Calculated properties

TiHfSrBaO6 [P4/mmm] / optB88-vdW (remark: doubtful: it includes the strain energy of another functional's geometry) / ΔE relative to the P42/mmc configuration: -5.503 meV/atom